DFT results

Q: What does DFT-r2SCAN give for BaMgMnBi2 in P3m1?
A: The magnetisation μ_0M computed with the r²SCAN functional is 0.00 T.

Q: What does DFT-r2SCAN give for OsMnLaO6 in P312?
A: The magnetisation μ_0M computed with the r²SCAN functional is 0.00 T.